AgAlAs2P2 (C2) / PBEsol / lowest optical phonon at the zone centre (negative if imaginary): 41.30 cm⁻¹
Sb (No. 221), at p = 1 GPa / PBEsol (remark: doubtful) / density of states within about 0.2 eV of the Fermi level: 0.494 states/eV per atom